First-principles data

Task: estimate the r²SCAN+U result for NaInWF$_6$ in P$\bar{3}$1c, no. 163.
Answer: m$_h$* (ab plane) 2.4 m₀ and m$_h$* (∥ c) 1.6 m₀

Q: What does r2SCAN give for LaScB$_{12}$ in P4/mmm, no. 123?
A: The imaginary dielectric function ε$_2$ (interband only) at 3 eV is 9.3 and the imaginary dielectric function ε$_2$ (interband only) at 5 eV is 9.1.